Relaxed structures from a DFT study of CH3CH(CH3)NCHCHNC(CH2)CH3 adsorbed on Ni/Si-terminated NiSi(010) (axes b < a < c)

They can include metastable forms and reference structures, such as a clean host or a free molecule. Learned potentials proposed many of the starting structures, and made any amorphous part.

A slab (C8H14N2Ni60Si60), relaxed in rev-vdW-DF2 with the first 48 atoms held:
144
Lattice="15.2252 0 0 -4.7476 11.3801 0 0 0 25" pbc="T T F"
Ni 6.304 1.151 6
Ni 13.917 1.151 6
Ni 0.941 2.584 6
Ni 8.554 2.584 6
Si 3.21 2.788 6
Si 10.822 2.788 6
Si -1.292 3.429 6
Si 6.32 3.429 6
Ni 2.184 4.944 6
Ni 9.797 4.944 6
Ni 4.434 6.378 6
Ni 12.046 6.378 6
Si -0.91 6.582 6
Si 6.702 6.582 6
Si 2.2 7.222 6
Si 9.813 7.222 6
Ni -1.936 8.738 6
Ni 5.677 8.738 6
Ni 0.314 10.171 6
Ni 7.926 10.171 6
Si 2.582 10.375 6
Si 10.195 10.375 6
Si -1.92 11.015 6
Si 5.693 11.015 6
Si 4.785 0.365 7.682
Si 12.397 0.365 7.682
Si 0.283 1.005 7.682
Si 7.895 1.005 7.682
Ni 2.552 1.209 7.682
Ni 10.164 1.209 7.682
Ni 4.801 2.643 7.682
Ni 12.414 2.643 7.682
Si 0.665 4.158 7.682
Si 8.277 4.158 7.682
Si 3.775 4.798 7.682
Si 11.388 4.798 7.682
Ni -1.569 5.003 7.682
Ni 6.044 5.003 7.682
Ni 0.681 6.436 7.682
Ni 8.294 6.436 7.682
Si 4.157 7.952 7.682
Si 11.77 7.952 7.682
Si -0.345 8.592 7.682
Si 7.268 8.592 7.682
Ni 1.924 8.796 7.682
Ni 9.537 8.796 7.682
Ni -3.439 10.229 7.682
Ni 4.174 10.229 7.682
Si 10.701 2.907 9.212
Si -1.175 3.32 9.214
Si -1.04 6.695 9.208
Si 2.319 7.1 9.204
Si 2.445 10.49 9.194
Si 5.829 10.891 9.202
Ni 13.975 1.06 9.372
Ni 6.217 1.208 9.386
Ni 0.997 2.506 9.399
Ni 8.452 2.647 9.407
Si 3.267 2.703 9.423
Si 6.244 3.502 9.439
Ni 2.243 4.842 9.395
Ni 9.716 4.991 9.387
Ni 4.491 6.288 9.4
Ni 11.945 6.426 9.377
Si 6.763 6.488 9.431
Si 9.723 7.272 9.433
Ni 5.744 8.628 9.393
Ni -2.025 8.794 9.381
Ni 7.989 10.086 9.401
Ni 0.206 10.219 9.368
Si 10.259 10.291 9.438
Si -2.009 11.087 9.459
Ni 10.185 1.192 10.635
Ni 0.655 6.455 10.649
Ni 1.925 8.78 10.64
Ni 4.158 10.24 10.61
Ni 12.398 2.66 10.665
Ni -1.563 4.99 10.662
Si 12.329 0.41 10.922
Si 7.948 0.91 10.897
Si 0.585 4.202 10.925
Si 11.422 4.73 10.944
Si 4.064 7.993 10.898
Si -0.317 8.525 10.923
Si 4.851 0.351 11.193
Si 0.275 1.079 11.201
Ni 4.77 2.658 11.199
Si 8.31 4.128 11.239
Si 3.763 4.824 11.209
Ni 8.237 6.428 11.228
Si 11.856 7.934 11.197
Si 7.222 8.591 11.222
Ni 2.587 1.167 11.314
Ni 6.074 4.961 11.302
Ni 9.539 8.72 11.266
Ni -3.499 10.237 11.259
Ni 13.604 1.417 12.536
Ni 8.819 2.238 12.519
Ni 1.87 5.202 12.51
Ni 5.297 8.998 12.504
Ni 0.608 9.864 12.529
Ni 6.56 0.784 12.609
Si 11.149 2.597 12.618
Ni 0.696 2.789 12.615
Si -1.452 3.751 12.621
Ni 10.002 4.637 12.643
Ni 12.346 6.069 12.553
Si -0.557 6.417 12.632
Ni 4.109 6.576 12.589
Si 10.126 6.869 12.623
Si 1.978 7.542 12.616
Ni -1.711 8.462 12.636
Si 2.958 10.126 12.618
Ni 7.623 10.343 12.582
Si 9.844 10.638 12.644
Si 5.487 11.335 12.596
Si 6.557 3.034 12.7
Si -1.626 10.703 12.69
Si 2.969 3.053 12.771
Si 6.348 6.818 12.805
H 4.376 1.793 14.318
N 6.151 3.786 14.354
H 7.064 8.881 14.411
C 3.93 2.79 14.485
N 7.054 6.802 14.453
C 4.951 3.747 14.921
C 7.289 4.396 14.983
C 7.638 5.702 15.037
H 9.381 8.109 15.111
H 3.138 2.723 15.244
C 7.195 8.096 15.186
H 7.965 3.664 15.432
H 4.056 5.559 15.489
H 8.532 5.899 15.639
H 5.084 8.169 15.702
C 8.566 8.314 15.822
C 4.593 4.723 15.987
H 8.646 9.368 16.125
C 6.062 8.261 16.198
H 5.475 5.143 16.481
H 3.904 4.285 16.72
H 8.718 7.7 16.724
H 6.116 9.253 16.672
H 6.134 7.498 16.989

A slab (C8H14N2Ni60Si60), relaxed in rev-vdW-DF2 with the first 48 atoms held:
144
Lattice="15.2252 0 0 -4.7476 11.3801 0 0 0 25" pbc="T T F"
Ni 6.304 1.151 6
Ni 13.917 1.151 6
Ni 0.941 2.584 6
Ni 8.554 2.584 6
Si 3.21 2.788 6
Si 10.822 2.788 6
Si -1.292 3.429 6
Si 6.32 3.429 6
Ni 2.184 4.944 6
Ni 9.797 4.944 6
Ni 4.434 6.378 6
Ni 12.046 6.378 6
Si -0.91 6.582 6
Si 6.702 6.582 6
Si 2.2 7.222 6
Si 9.813 7.222 6
Ni -1.936 8.738 6
Ni 5.677 8.738 6
Ni 0.314 10.171 6
Ni 7.926 10.171 6
Si 2.582 10.375 6
Si 10.195 10.375 6
Si -1.92 11.015 6
Si 5.693 11.015 6
Si 4.785 0.365 7.682
Si 12.397 0.365 7.682
Si 0.283 1.005 7.682
Si 7.895 1.005 7.682
Ni 2.552 1.209 7.682
Ni 10.164 1.209 7.682
Ni 4.801 2.643 7.682
Ni 12.414 2.643 7.682
Si 0.665 4.158 7.682
Si 8.277 4.158 7.682
Si 3.775 4.798 7.682
Si 11.388 4.798 7.682
Ni -1.569 5.003 7.682
Ni 6.044 5.003 7.682
Ni 0.681 6.436 7.682
Ni 8.294 6.436 7.682
Si 4.157 7.952 7.682
Si 11.77 7.952 7.682
Si -0.345 8.592 7.682
Si 7.268 8.592 7.682
Ni 1.924 8.796 7.682
Ni 9.537 8.796 7.682
Ni -3.439 10.229 7.682
Ni 4.174 10.229 7.682
Ni 6.286 1.157 9.348
Si 10.816 2.825 9.34
Si -1.278 3.408 9.333
Ni 9.773 4.949 9.347
Si -0.931 6.601 9.336
Si 2.224 7.19 9.327
Ni 0.302 10.171 9.348
Si 2.565 10.401 9.32
Si 5.715 10.96 9.295
Ni 13.915 1.138 9.359
Ni 0.935 2.578 9.4
Ni 8.54 2.597 9.365
Si 3.205 2.777 9.363
Si 6.324 3.433 9.363
Ni 2.188 4.925 9.379
Ni 4.447 6.362 9.354
Ni 12.015 6.377 9.379
Si 6.716 6.561 9.373
Si 9.783 7.229 9.376
Ni -1.953 8.724 9.391
Ni 5.677 8.707 9.352
Ni 7.929 10.144 9.354
Si 10.189 10.344 9.366
Si -1.931 11.002 9.36
Ni 10.148 1.179 10.878
Ni 1.957 8.8 10.939
Si 4.79 0.368 11.05
Si 12.364 0.391 10.99
Si 0.286 0.973 11.041
Si 7.888 0.983 11.006
Ni 2.563 1.178 11.048
Ni 4.796 2.64 11.04
Ni 12.416 2.673 11.029
Si 3.83 4.8 11.044
Si 11.377 4.751 11.031
Ni -1.552 5.004 10.97
Ni 0.681 6.46 11.001
Si 4.159 7.974 11.026
Si -0.293 8.572 11.023
Ni 4.163 10.251 10.972
Si 0.605 4.204 11.054
Si 8.355 4.175 11.113
Ni 6.09 4.975 11.08
Ni 8.266 6.448 11.107
Si 11.722 7.953 11.07
Si 7.251 8.609 11.072
Ni 9.519 8.765 11.12
Ni -3.464 10.228 11.06
Ni 13.845 1.169 12.542
Ni 0.86 2.57 12.516
Ni 2.174 4.953 12.516
Ni 12.046 6.31 12.533
Ni -1.917 8.686 12.5
Ni 6.315 1.071 12.587
Ni 8.556 2.481 12.575
Si 10.811 2.588 12.648
Si 3.106 2.875 12.62
Ni 4.38 6.39 12.583
Si 2.258 7.24 12.624
Ni 5.609 8.792 12.59
Ni 0.341 10.117 12.565
Ni 7.848 10.222 12.558
Si 6.42 3.321 12.657
Si -0.924 6.61 12.697
Si 6.593 6.712 12.669
Si 9.854 7.087 12.707
Si 2.605 10.393 12.669
Si 10.085 10.49 12.652
Si -1.809 10.927 12.655
Si 5.728 11.096 12.673
Si -1.294 3.456 12.751
Ni 9.869 4.74 12.75
N 12.242 5.285 14.18
C -1.717 4.578 14.381
H 0.375 5.248 14.438
C -0.637 5.679 14.362
N 9.738 7.032 14.427
C 9.847 5.617 14.67
C 11.108 4.914 14.765
H 9.502 8.976 15.03
H -0.791 6.367 15.214
H 9.053 5.182 15.29
H 11.095 4.011 15.392
C 9.675 8.001 15.524
H 12.89 2.86 15.606
C 13.58 3.718 15.64
H -3.396 8.31 15.59
H -0.629 3.312 15.748
H 7.552 7.68 15.886
C 11.004 8.071 16.279
H 13.351 4.321 16.536
C 8.493 7.724 16.454
H 11.229 7.106 16.762
H 8.621 6.772 16.993
H 10.964 8.842 17.063
H 8.408 8.521 17.206

A slab (C8H14N2Ni60Si60), relaxed in rev-vdW-DF2 with the first 48 atoms held:
144
Lattice="15.2252 0 0 -4.7476 11.3801 0 0 0 25" pbc="T T F"
Ni 6.304 1.151 6
Ni 13.917 1.151 6
Ni 0.941 2.584 6
Ni 8.554 2.584 6
Si 3.21 2.788 6
Si 10.822 2.788 6
Si -1.292 3.429 6
Si 6.32 3.429 6
Ni 2.184 4.944 6
Ni 9.797 4.944 6
Ni 4.434 6.378 6
Ni 12.046 6.378 6
Si -0.91 6.582 6
Si 6.702 6.582 6
Si 2.2 7.222 6
Si 9.813 7.222 6
Ni -1.936 8.738 6
Ni 5.677 8.738 6
Ni 0.314 10.171 6
Ni 7.926 10.171 6
Si 2.582 10.375 6
Si 10.195 10.375 6
Si -1.92 11.015 6
Si 5.693 11.015 6
Si 4.785 0.365 7.682
Si 12.397 0.365 7.682
Si 0.283 1.005 7.682
Si 7.895 1.005 7.682
Ni 2.552 1.209 7.682
Ni 10.164 1.209 7.682
Ni 4.801 2.643 7.682
Ni 12.414 2.643 7.682
Si 0.665 4.158 7.682
Si 8.277 4.158 7.682
Si 3.775 4.798 7.682
Si 11.388 4.798 7.682
Ni -1.569 5.003 7.682
Ni 6.044 5.003 7.682
Ni 0.681 6.436 7.682
Ni 8.294 6.436 7.682
Si 4.157 7.952 7.682
Si 11.77 7.952 7.682
Si -0.345 8.592 7.682
Si 7.268 8.592 7.682
Ni 1.924 8.796 7.682
Ni 9.537 8.796 7.682
Ni -3.439 10.229 7.682
Ni 4.174 10.229 7.682
Si 3.156 2.814 9.324
Si 6.346 3.375 9.304
Si 6.627 6.627 9.273
Si 9.87 7.145 9.262
Si 10.13 10.454 9.268
Si -1.85 10.995 9.303
Ni 6.33 1.109 9.376
Ni 13.877 1.172 9.362
Ni 8.573 2.543 9.372
Ni 0.888 2.598 9.429
Si 10.838 2.728 9.382
Si -1.316 3.444 9.374
Ni 9.811 4.881 9.372
Ni 2.146 4.956 9.362
Ni 12.076 6.335 9.359
Ni 4.386 6.39 9.353
Si -0.88 6.561 9.379
Si 2.161 7.233 9.384
Ni -1.898 8.707 9.381
Ni 5.633 8.769 9.351
Ni 0.34 10.148 9.373
Ni 7.878 10.2 9.366
Si 2.611 10.345 9.389
Si 5.674 11.063 9.416
Ni 8.265 6.446 10.826
Ni 9.53 8.788 10.788
Ni -3.439 10.254 10.819
Ni 4.785 2.656 10.935
Ni 6.046 4.996 10.884
Si 11.695 8.005 10.918
Si 4.758 0.391 11.021
Ni 2.54 1.189 10.954
Si 8.216 4.173 10.972
Si 3.796 4.783 10.995
Si 7.272 8.535 10.951
Si 0.236 0.945 11.076
Si 7.954 1.027 11.106
Ni 12.399 2.644 11.094
Si 0.666 4.205 11.116
Si 11.398 4.773 11.077
Ni -1.562 4.982 11.099
Ni 0.646 6.465 11.137
Si 4.185 7.949 11.094
Si -0.335 8.592 11.123
Ni 1.947 8.768 11.113
Ni 4.172 10.235 11.12
Si 12.526 0.373 11.163
Ni 10.252 1.177 11.236
Ni 6.239 1.221 12.544
Ni 0.97 2.511 12.533
Ni 9.656 5.064 12.466
Ni 11.815 6.48 12.482
Ni -2.11 8.773 12.508
Ni 8.073 9.952 12.52
Ni 8.484 2.671 12.585
Si 3.238 2.797 12.635
Si 6.333 3.514 12.65
Ni 2.259 4.857 12.592
Ni 4.538 6.271 12.567
Si 9.678 7.378 12.64
Ni 5.772 8.581 12.598
Ni 0.215 10.207 12.59
Si 10.371 10.231 12.609
Si 10.739 2.99 12.748
Si -1.21 3.221 12.66
Si 6.839 6.529 12.655
Si -1.145 6.647 12.699
Si 2.384 7.094 12.676
Si 2.449 10.512 12.665
Si 5.893 10.806 12.66
Si -1.929 11.04 12.654
Ni 14.023 0.935 12.882
H 0.19 5.115 14.142
N 13.107 3.848 14.178
C 11.875 3.091 14.427
C -0.671 5.747 14.428
N 13.069 0.945 14.653
C -1.838 4.968 14.827
H 8.607 10.269 14.773
C 12.117 1.748 14.998
H 11.227 3.643 15.117
H -0.375 6.493 15.175
H 0.212 0.08 15.432
H 11.481 5.774 15.428
C 8.54 11.111 15.493
H 11.405 1.454 15.778
C 12.462 5.524 15.87
H 6.46 10.657 15.992
C 9.901 11.258 16.172
H -2.342 6.441 16.296
C 7.439 10.765 16.486
H 12.292 4.802 16.683
H 10.156 10.333 16.71
H 14.628 0.711 16.893
H 7.686 9.795 16.941
H 12.101 0.119 17.302
